At the HSE06 ΔSCF on r2SCAN+rVV10 geometries level, an N atom (bonded to 2 C and Zr, and to Mg of the surface; one of 3 alike) of intact adsorbed ZrCp(NMe2)3 on pristine MgO(100) (adsorbed at a surface density of 0.71 × 10¹⁴ per cm²) (remark: not checked against measurements; a bond of the surface opens) shows a N 1s core-level shift (CLS) referenced to N with 2 C and one Zr as bonded neighbors in an isolated ZrCp(NMe2)3 molecule of -0.60 eV.
According to r²SCAN, a freestanding (010) thin film (t = 0.83 nm) of orthorhombic NiSi in Pnma, #62 (number of atomic layers: 5, T: 300 K, transport axis: [100]) (remark: not checked against measurements) has a ballistic Landauer conductance per width of 5.54 G₀/nm, a ballistic conductance per unit area of 0.514 ×10¹⁵ S/m², a specific ballistic conductance (G/A) divided by its bulk value of 0.795 and a (σ/τ)/(σ/τ)_bulk at equal constant τ of 0.515.
At the PBEsol on r2SCAN+rVV10 geometries level, a freestanding (010)-oriented Hf₀.₅Zr₀.₅O₂ thin film 6 cation layers thick, cut from the ferroelectric orthorhombic Pca2_1 phase (P_s along c, interleaved Hf and Zr atomic layers, double-sided H₂O adsorption, 1 per side per 27 Å² cell) (remark: the same calculation in r2SCAN+rVV10 missed its lab check) shows a surface energy per unit area (mean of both faces, relative to the crystal and free H2O at 0 K) of 0.7 J m-2 and a ΔE_ads per H₂O vs. the bare slab (exothermic if negative) of -1.828 eV.
According to r2SCAN-D4//ωB97X-D3(BJ), gaseous ZnMe(NHMe) (name: methyl(methylamido)zinc) (remark: not checked against measurements) has a first vertical ionization energy of 7.85 eV and an adiabatic ionization energy of 7.67 eV.
At the r2SCAN+rVV10 level, Ga adatom on free-standing h-BN monolayer containing a four-atom nanopore (one N and its three nearest neighbours) with O in place of its 6 rim atoms (remark: this method missed its lab check) shows a binding energy at the global-minimum site with respect to the free atom, positive if bound of 0.41 eV, a saddle-point energy for passing through, measured from the free-atom limit of -0.04 eV, an E_f at the lowest-energy site (μ_Ga = bulk Ga) of 2.62 eV, a ΔE_TS for passing through the sheet (ref. bulk Ga) of 2.99 eV, a ΔE_min (ref. adatom on pristine sheet) of -0.09 eV and an E_TS for penetration vs. adatom on the pristine sheet of 0.28 eV.
At the rev-vdW-DF2//r2SCAN+rVV10 level, the reaction RuO4 → RuO3* + O* at a full inhibitor layer of hexafluoroacetylacetone (enol) (bound by Hhfac → C5HO2F6* + ½ H2; 2.7 per nm²) on bare Cu(111) slab (1.48 nm² surface unit cell) (remark: not checked against measurements; an unconfirmed saddle; the inhibitors move aside, over an unknown barrier) shows an apparent activation energy relative to the separated reactants of -1.43 eV, an activation energy E_a referenced to the adsorbed state of 1.03 eV and an E_TS(inhibited) − E_TS(uninhibited), each at its best site of 0.37 eV.
According to r²SCAN, an O atom (bonded to 1 In and 2 Ga; 3.56 Å from the defect) at interstitial H (charge -1; as a hydroxyl; nearest metals In at 2.4 Å, In at 2.7 Å, In at 2.7 Å, In at 2.8 Å and In at 3.0 Å) in amorphous In-Ga mixed oxide with a molar In-to-Ga ratio of 1:2 (remark: such values missed their lab check; a learned potential made the glass; it may ionize in a larger cell; metals trap two of the electrons, and in HSE06 such forms are almost never as stable as charge +1; includes a lasting rearrangement of the glass) has a NQCC C_Q for ¹⁷O of 5.38 MHz and an asymmetry parameter η of the electric field gradient tensor of 0.39.
According to HSE06 ΔSCF, an O atom (bonded to 1 C at 1.45 Å and 1 Si at 1.69 Å with an angle of 118°; 4.1 Å from the defect's centre; 0.5 Å into the amorphous SiO2 from the interface at the C face (000-1) of 4H-SiC) at an O vacancy (charge +2; 1.7 Å into the amorphous SiO2 from the interface at the C face (000-1) of 4H-SiC) in a stack of SiO₂ on polar 4H-SiC surfaces (remark: atoms' shifts narrowly missed their lab check; one small model of the interface) has an E_B(O 1s, with defect) − E_B(O 1s, same atom without defect) of 0.97 eV.
At the GGA-PBEsol level, wurtzite Al₀.₆₇Sc₀.₃₃N alloyed with Mg and Ti at 8.33% and 8.33% of the cation sites, respectively (stress-free, Al₂₄Sc₁₆Ti₄Mg₄N₄₈ SQS supercell, one configuration, monodomain) (remark: not checked against measurements) shows a stress-form piezoelectric constant (e31) of -0.86 C/m2, a stress-form piezoelectric constant (e15) of -0.14 C/m2 and an effective thin-film piezoelectric coefficient e31,f of -6.74 C/m2.
At the ωB97M-V//ωB97X-D3(BJ) level, gaseous ScOF (name: fluorooxoscandium) (remark: not checked against measurements) shows a first vertical ionization energy of 9.98 eV, an adiabatic ionization energy of 9.27 eV, a vertical electron affinity EA_v of 1.03 eV, an EA_ad of 1.11 eV and a vertical electron detachment energy of the anion of 1.17 eV.
According to scalar-relativistic r2SCAN, an isolated pair of neutral Cr and I atoms (lowest electronic state found, spin-unrestricted) has a net unpaired electron count at an internuclear distance of 0.9 Å of 1, a net unpaired electron count at an internuclear distance of 1 Å of 3, a net unpaired electron count at an internuclear distance of 1.1 Å of 3, a net unpaired electron count at an internuclear distance of 1.2 Å of 3, a net unpaired electron count at an internuclear distance of 1.3 Å of 5 and a net unpaired electron count at an internuclear distance of 1.4 Å of 5.
At the harmonic transition-state theory on r2SCAN+rVV10//rev-vdW-DF2 level, the reaction Al(C2H5)Br2* → AlBr2* + C2H5* on Al-terminated Al3Ti(110) (remark: the same calculation in rev-vdW-DF2 missed its lab check on barriers) shows a lg(k_fwd/s⁻¹) at 200 °C of 8.9, a lg(k_fwd/s⁻¹) at 300 °C of 9.5, a lg(k_fwd/s⁻¹) at 400 °C of 9.9, a log10(k_rev/s⁻¹) at 300 °C, per site at unit coverages of 11.7 and a log10 of the probability of reaction per surface impingement from the gas at 300 °C of 0.0.